Q: What does MACE-MPA-0 (machine-learned potential) give for ZnHg3MgTe5 (R3m)?
A: The volume is 35.2 Å³ per atom.